Simulation summary

crystal, space group, system, theory, remark, result, experimental value
triclinic Pt4Cu5Al, "P-1, #2", "Cd dopant on a Cu site (Cd_Cu) (next to 2 Al, 6 Cu and 4 Pt), 1 in 15", r²SCAN+SOC, -, density of states within about 0.4 eV of the Fermi energy 0.344 states/eV per atom, -
orthorhombic Ti3SnN, "Cmcm, #63", "neutral Ti monovacancy (V_Ti) (15-fold site), 30-atom cell, from the pure elements", DFT-r2SCAN, -, E_f 2.49 eV, -
(010)-oriented orthorhombic TaCo surface, "Cmcm, #63", 8.3 Å film, DFT-PBEsol, -, density of states within about 0.2 eV of the Fermi energy 1.188 states/eV per atom, -
tetragonal ordered MgIn0.75Ga0.25, "P4/mmm, #123", -, DFT (LDA), -, density of states within about 0.2 eV of the Fermi energy 0.373 states/eV per atom, -
monoclinic In2AlPAs2, "Pm, #6", -, BEEF-vdW, -, threshold energy for strong absorption (10 per micrometer) 2.001 eV; R(589 nm) 37.60 %; RI at 589 nm 4.073; extinction coefficient at 589 nm 0.612; RI at 193 nm 1.066; extinction coefficient at 193 nm 2.470, -
monoclinic Ba4PdRh7Cd4, "Cm, #8", -, DFT-r2SCAN, -, D_calc 7.394 g/cm³; mean NN distance 2.734 Å; unit cell dimension a 11.74 Å; unit-cell parameter b 9.265 Å; c-axis lattice parameter 9.552 Å; β angle of the conventional unit cell 127.9 deg, -
orthorhombic BiSb3SeTe5, "Imm2, #44", -, DFT-PBEsol, -, volume 30.2 A^3/atom, -
tetragonal Ti2Ru, "P4/mmm, #123", "Au dopant on a Ru site (Au_Ru), 1 in 8", DFT-r2SCAN, -, energy of substitution 1.23 eV, -
LaAl, Cmcm, "Ga substituting for Al (10-fold site), 1 in 16", DFT-r2SCAN, -, energy of substitution -0.46 eV, -
tetragonal ordered Sc0.625Al0.375N, "P4mm, #99", "neutral O interstitial (O_i), 32-atom cell, from the pure elements", DFT-HSE06, doubtful: it includes the strain energy of another functional's geometry, E_f -0.05 eV, -
monoclinic AlGa2PAs2, "C2/m, #12", -, DFT-HSE06, -, "density of states within about 0.4 eV of the Fermi energy 0.378 states/eV per atom; E_mix (ref. Al3PAs2 and Ga3PAs2, both Immm) 13.19 meV/atom", -
alpha-cristobalite SiO2, -, "Pd dopant on a Si site (Pd_Si), 1 in 8", DFT-PBEsol, doubtful, calculated largest eigenvalue gap in the neighborhood of the Fermi level 2.170 eV, undoped SiO2 (amorphous): band gap 8.9 eV (approximate)
triclinic Ga4Al3Sb7, "P1, #1", "neutral Al antisite on the Ga site (Al_Ga) (site 2 of 2), 28-atom cell, from the pure elements", DFT-HSE06, doubtful: it includes the strain energy of another functional's geometry, E_f -0.06 eV, -
orthorhombic ordered In0.5Ga0.5As, "Cmmm, #65", -, MACE-MPA-0 (machine-learned potential), -, volume 28.3 A^3/atom, -
(101)-oriented tetragonal Mn3Co7 surface, "P4/mmm, #123", 4.8 Å film, PBEsol+DMFT, not the ground state, largest lasting magnetic moment of any d shell in the paramagnetic regime 3.349 μB; largest instantaneous d-shell moment m_inst 3.551 μB, -
Y2PdSe, R-3m, "Cl substituting for Se, 1 in 7", vdW-DF-cx, -, density of states within about 0.4 eV of the Fermi energy 0.633 states/eV per atom, -